DFT results

DFT (PBEsol) gives Lu2GeTe (I-42d) (remark: doubtful) an electron band mass of 0.66 mₑ.